crystal, method, segregation energy per defect [eV], boundary energy [J/m²], excess volume [Å]
Cu Σ11(113) grain boundary with C at interstitial site 2 and S substituted at the loose site (4-fold supercell), "PET-MAD (a learned potential, grain ang: 18, relaxed ang: 14)", -0.151, 0.232, 0.565